Computed values

Compound  Symmetry  Case  Theory  Remark  Result
BiSb3Te6  Cm  holes  HSE06+SOC  -  absolute Seebeck coefficient S(T = 900 K) at doping level N = 1e+21 cm⁻³ 78 μV/K
Sn4GeTe4Se  #160  free carriers (electrons)  HSE06+SOC  -  absolute Seebeck coefficient S(T = 900 K) at doping level N = 1e+21 cm⁻³ -111 μV/K
CsNaSe  P4/nmm  electrons  HSE06+SOC  -  absolute Seebeck coefficient S(T = 900 K) at doping level N = 1e+18 cm⁻³ -468 μV/K; absolute Seebeck coefficient S(T = 900 K) at doping level N = 1e+19 cm⁻³ -275 μV/K; absolute Seebeck coefficient S(T = 900 K) at doping level N = 1e+20 cm⁻³ -119 μV/K
Ba3ZnTa2O9  #164  free holes  HSE06+SOC  -  absolute Seebeck coefficient S(T = 900 K) at doping level N = 1e+18 cm⁻³ 862 μV/K; absolute Seebeck coefficient S(T = 900 K) at doping level N = 1e+19 cm⁻³ 664 μV/K; absolute Seebeck coefficient S(T = 900 K) at doping level N = 1e+20 cm⁻³ 465 μV/K; absolute Seebeck coefficient S(T = 900 K) at doping level N = 1e+21 cm⁻³ 267 μV/K
monoclinic Bi2Te2O5(TeO3)2  -  free carriers (electrons)  HSE  -  absolute Seebeck coefficient S(T = 900 K) at doping level N = 1e+18 cm⁻³ -717 μV/K; absolute Seebeck coefficient S(T = 900 K) at doping level N = 1e+19 cm⁻³ -519 μV/K; absolute Seebeck coefficient S(T = 900 K) at doping level N = 1e+20 cm⁻³ -322 μV/K; absolute Seebeck coefficient S(T = 900 K) at doping level N = 1e+21 cm⁻³ -134 μV/K
AgCu2SbS4  #121  free holes  HSE06+SOC  -  absolute Seebeck coefficient S(T = 900 K) at doping level N = 1e+18 cm⁻³ 315 μV/K; absolute Seebeck coefficient S(T = 900 K) at doping level N = 1e+19 cm⁻³ 502 μV/K; absolute Seebeck coefficient S(T = 900 K) at doping level N = 1e+20 cm⁻³ 318 μV/K; absolute Seebeck coefficient S(T = 900 K) at doping level N = 1e+21 cm⁻³ 151 μV/K
Ruddlesden-Popper Ba2PbO4  I4/mmm  holes  HSE06+SOC  -  absolute Seebeck coefficient S(T = 900 K) at doping level N = 1e+18 cm⁻³ 833 μV/K; absolute Seebeck coefficient S(T = 900 K) at doping level N = 1e+19 cm⁻³ 635 μV/K; absolute Seebeck coefficient S(T = 900 K) at doping level N = 1e+20 cm⁻³ 436 μV/K; absolute Seebeck coefficient S(T = 900 K) at doping level N = 1e+21 cm⁻³ 236 μV/K
NaBa4Bi3O12  #229  free holes  HSE06+SOC  -  absolute Seebeck coefficient S(T = 900 K) at doping level N = 1e+18 cm⁻³ 872 μV/K; absolute Seebeck coefficient S(T = 900 K) at doping level N = 1e+19 cm⁻³ 674 μV/K; absolute Seebeck coefficient S(T = 900 K) at doping level N = 1e+20 cm⁻³ 475 μV/K; absolute Seebeck coefficient S(T = 900 K) at doping level N = 1e+21 cm⁻³ 276 μV/K
O1-NiO2  P-3m1  holes  HSE06+SOC  -  absolute Seebeck coefficient S(T = 900 K) at doping level N = 1e+18 cm⁻³ 849 μV/K; absolute Seebeck coefficient S(T = 900 K) at doping level N = 1e+19 cm⁻³ 650 μV/K; absolute Seebeck coefficient S(T = 900 K) at doping level N = 1e+20 cm⁻³ 452 μV/K; absolute Seebeck coefficient S(T = 900 K) at doping level N = 1e+21 cm⁻³ 254 μV/K
LaTe3  #63  free carriers (electrons)  r²SCAN+SOC  The undoped crystal's own electrons and holes change the coefficient by 10 μV/K or more up to 10²¹ per cm³ at 300 K, up to 10²¹ at 600 K and up to 10²¹ at 900 K, and the second set's often at heavier doping and lower temperature too. Those values hang on the overlap, and on giving electrons and holes the same relaxation time. r2SCAN can close a real gap. HSE06 gives these bands no gap  absolute Seebeck coefficient S(T = 900 K) at doping level N = 1e+18 cm⁻³ -6 μV/K; absolute Seebeck coefficient S(T = 900 K) at doping level N = 1e+19 cm⁻³ -6 μV/K; absolute Seebeck coefficient S(T = 900 K) at doping level N = 1e+20 cm⁻³ -5 μV/K
Sn2As2Te5  #164  free carriers (electrons)  r²SCAN+SOC  The undoped crystal's own electrons and holes change the coefficient by 10 μV/K or more up to 10¹⁹ per cm³ at 300 K, up to 10²⁰ at 600 K and up to 10²⁰ at 900 K, and the second set's often at heavier doping and lower temperature too. Those values, of which some even have their sign reversed, hang on the gap, and on giving electrons and holes the same relaxation time. r2SCAN usually makes a gap too narrow  absolute Seebeck coefficient S(T = 900 K) at doping level N = 1e+18 cm⁻³ 41 μV/K; absolute Seebeck coefficient S(T = 900 K) at doping level N = 1e+19 cm⁻³ 31 μV/K; absolute Seebeck coefficient S(T = 900 K) at doping level N = 1e+20 cm⁻³ -74 μV/K; absolute Seebeck coefficient S(T = 900 K) at doping level N = 1e+21 cm⁻³ -141 μV/K
CdPd3O4  Pm-3n  electrons  HSE06+SOC  -  absolute Seebeck coefficient S(T = 900 K) at doping level N = 1e+18 cm⁻³ -59 μV/K; absolute Seebeck coefficient S(T = 900 K) at doping level N = 1e+19 cm⁻³ -107 μV/K; absolute Seebeck coefficient S(T = 900 K) at doping level N = 1e+20 cm⁻³ -159 μV/K
ZnS  #186  free holes  r²SCAN+SOC  -  absolute Seebeck coefficient S(T = 900 K) at doping level N = 1e+18 cm⁻³ 733 μV/K; absolute Seebeck coefficient S(T = 900 K) at doping level N = 1e+21 cm⁻³ 156 μV/K
antifluorite K2PtCl6  -  free holes  HSE06+SOC  -  absolute Seebeck coefficient S(T = 900 K) at doping level N = 1e+18 cm⁻³ 817 μV/K; absolute Seebeck coefficient S(T = 900 K) at doping level N = 1e+19 cm⁻³ 619 μV/K; absolute Seebeck coefficient S(T = 900 K) at doping level N = 1e+20 cm⁻³ 420 μV/K; absolute Seebeck coefficient S(T = 900 K) at doping level N = 1e+21 cm⁻³ 221 μV/K
CuAlHfS4  #74  free holes  HSE06+SOC  -  absolute Seebeck coefficient S(T = 900 K) at doping level N = 1e+18 cm⁻³ 687 μV/K; absolute Seebeck coefficient S(T = 900 K) at doping level N = 1e+19 cm⁻³ 511 μV/K; absolute Seebeck coefficient S(T = 900 K) at doping level N = 1e+20 cm⁻³ 315 μV/K; absolute Seebeck coefficient S(T = 900 K) at doping level N = 1e+21 cm⁻³ 135 μV/K
C4H5LiO2  #15  free holes  r²SCAN+SOC  -  absolute Seebeck coefficient S(T = 900 K) at doping level N = 1e+21 cm⁻³ 153 μV/K
rucklidgeite (PbBi2Te4)  #166  free carriers (electrons)  r²SCAN+SOC  The undoped crystal's own electrons and holes change the coefficient by 10 μV/K or more up to 10¹⁸ per cm³ at 300 K, up to 10¹⁹ at 600 K and up to 10²⁰ at 900 K, and the second set's often at heavier doping and lower temperature too. Those values, of which some even have their sign reversed, hang on the gap, and on giving electrons and holes the same relaxation time. r2SCAN usually makes a gap too narrow. HSE06 gives these bands a gap of 0.11 eV  absolute Seebeck coefficient S(T = 900 K) at doping level N = 1e+19 cm⁻³ 19 μV/K
La6CrO12  #148  free holes  HSE06+SOC  The holes are so heavy that they may hop rather than move in bands, which the calculation assumes  absolute Seebeck coefficient S(T = 900 K) at doping level N = 1e+18 cm⁻³ 858 μV/K; absolute Seebeck coefficient S(T = 900 K) at doping level N = 1e+19 cm⁻³ 659 μV/K; absolute Seebeck coefficient S(T = 900 K) at doping level N = 1e+20 cm⁻³ 461 μV/K; absolute Seebeck coefficient S(T = 900 K) at doping level N = 1e+21 cm⁻³ 262 μV/K
AuAlSe2  P42/m  electrons  HSE06+SOC  -  absolute Seebeck coefficient S(T = 900 K) at doping level N = 1e+18 cm⁻³ -716 μV/K; absolute Seebeck coefficient S(T = 900 K) at doping level N = 1e+19 cm⁻³ -517 μV/K; absolute Seebeck coefficient S(T = 900 K) at doping level N = 1e+20 cm⁻³ -322 μV/K; absolute Seebeck coefficient S(T = 900 K) at doping level N = 1e+21 cm⁻³ -144 μV/K
Bi4GeTe7  #164  free holes  HSE06+SOC  -  absolute Seebeck coefficient S(T = 900 K) at doping level N = 1e+18 cm⁻³ 14 μV/K; absolute Seebeck coefficient S(T = 900 K) at doping level N = 1e+19 cm⁻³ 44 μV/K
CdS  #160  free holes  HSE06+SOC  -  absolute Seebeck coefficient S(T = 900 K) at doping level N = 1e+20 cm⁻³ 337 μV/K
TiRhBi  F-43m  electrons  HSE06+SOC  -  absolute Seebeck coefficient S(T = 900 K) at doping level N = 1e+18 cm⁻³ -492 μV/K; absolute Seebeck coefficient S(T = 900 K) at doping level N = 1e+19 cm⁻³ -642 μV/K; absolute Seebeck coefficient S(T = 900 K) at doping level N = 1e+20 cm⁻³ -450 μV/K; absolute Seebeck coefficient S(T = 900 K) at doping level N = 1e+21 cm⁻³ -255 μV/K
Bi3InTe6  R3m  holes  r²SCAN+SOC  The undoped crystal's own electrons and holes change the coefficient by 10 μV/K or more up to 10¹⁹ per cm³ at 300 K, up to 10²⁰ at 600 K and up to 10²⁰ at 900 K, and the second set's often at heavier doping and lower temperature too. Those values, of which some even have their sign reversed, hang on the gap, and on giving electrons and holes the same relaxation time. r2SCAN usually makes a gap too narrow. HSE06 gives these bands a gap of 0.03 eV  absolute Seebeck coefficient S(T = 900 K) at doping level N = 1e+18 cm⁻³ -74 μV/K; absolute Seebeck coefficient S(T = 900 K) at doping level N = 1e+19 cm⁻³ -57 μV/K; absolute Seebeck coefficient S(T = 900 K) at doping level N = 1e+20 cm⁻³ 95 μV/K; absolute Seebeck coefficient S(T = 900 K) at doping level N = 1e+21 cm⁻³ 126 μV/K
Ca2Sc2Si2O  #139  free carriers (electrons)  HSE06+SOC  -  absolute Seebeck coefficient S(T = 900 K) at doping level N = 1e+18 cm⁻³ 17 μV/K; absolute Seebeck coefficient S(T = 900 K) at doping level N = 1e+19 cm⁻³ 14 μV/K; absolute Seebeck coefficient S(T = 900 K) at doping level N = 1e+20 cm⁻³ -7 μV/K; absolute Seebeck coefficient S(T = 900 K) at doping level N = 1e+21 cm⁻³ -51 μV/K